| Compound | Case | Method | Remark | Transition level above valence band of β-Ga2O3 (+1/0) [eV] | Transition level below conduction band of β-Ga2O3 (+1/0) [eV] | Transition level above valence band of amorphous SiO2 (+1/0) [eV] | Transition level below conduction band of amorphous SiO2 (+1/0) [eV] |
|---|---|---|---|---|---|---|---|
| an O vacancy near the interface of amorphous SiO2 on β-Ga2O3(010) | 5.8 Å into the amorphous SiO2 from interface 1, at a site bonded to 2 Si | DFT-HSE06 | one site in one model; a metastable level; this method missed its lab check | 1.74 | 2.45 | 2.03 | 5.45 |